Calculated properties

crystal & system & functional & remark & net Si loading per cycle at T = 300 °C [atoms/nm²] & net Ti loading per cycle at T = 300 °C [atoms/nm²] \\
\hline
TiSi2 growth on silicon-terminated C49-TiSi2(021) (indexed with a < c < b) by thermal ALD with sequential TiF4 and SiH2I2 pulses & doses: 10 Pa for 2 s then 100 Pa for 10 s, with 5 s purges & a mean-field microkinetic model on optB88-vdW//rev-vdW-DF2 (worse than guessing on published processes) & this model missed its lab check; some by-products' volatility is assumed; self-limited growth; the amount may depend on the film's assumed reach & 0.61 & 0.41 \\